Calculated properties

BaSrY2Se6 (Cm) / GGA-PBEsol / K0: 30 GPa
MnNb2Hf (Immm) / r2SCAN meta-GGA / lowest q = 0 optical phonon frequency ν_opt (minus sign if imaginary): 117.1 cm⁻¹